First-principles data

[r2SCAN+rVV10] Ti3As2S6 in R-3m: calculated band gap E_g = 0.0 eV
[r2SCAN+rVV10] monoclinic Cs2CuHSe2 in C2/m: calculated band gap E_g = 1.7 eV
[r2SCAN+rVV10] orthorhombic Ag2SiSe3 in Cmc2_1: calculated band gap E_g = 0.9 eV
[DD-RSH-CAM with spin-orbit coupling] Tl2Zn3S4 in P-4m2: calculated band gap E_g = 1.6 eV
[r²SCAN] tetragonal TiCuAl3 in P4/mmm: calculated band gap E_g = 0.0 eV
[HSE06] trigonal CaMg2S3 in P-3m1: calculated band gap E_g = 3.9 eV
[GW (G0W0@r2SCAN)] orthorhombic ZnBeS2 in Pmc2_1, start: r²SCAN: calculated band gap E_g = 5.0 eV
[HSE06+D3] monoclinic Sb2Te5O16F8 in P2_1/c: calculated band gap E_g = 3.4 eV
[DD-r2SCANH with spin-orbit coupling] monoclinic TlPb2Cl7 in C2/m: calculated band gap E_g = 3.4 eV
[r²SCAN] tetragonal Yb2Pd2Cd in P4/mbm: calculated band gap E_g = 0.0 eV
[GW (G0W0@r2SCAN)] orthorhombic Zn(OH)2 in P2_12_12_1, start: r²SCAN: calculated band gap E_g = 6.1 eV
[r2SCAN+rVV10] orthorhombic Ca4AsCl5 in Immm: calculated band gap E_g = 2.0 eV
[r2SCAN+rVV10] Rb2S in Pnma: calculated band gap E_g = 2.6 eV
[GGA-PBE] L12 NiPt3 in Pm-3m: calculated band gap E_g = 0.0 eV
[HSE06] wurtzite ZnS in P6_3mc: calculated band gap E_g = 3.4 eV; vs observed: band gap 3.91 eV (2H, 2 K, gap at Gamma)
[HSE06] tetragonal Rb2LiLuCl6 in I4/m: calculated band gap E_g = 6.8 eV